When cubic F6FeKRb2 is calculated with HSE06, the spin-alignment-induced bandgap narrowing in HSE06 is 0.12 eV and the HSE06 band gap in the ferromagnetic state is 5.30 eV.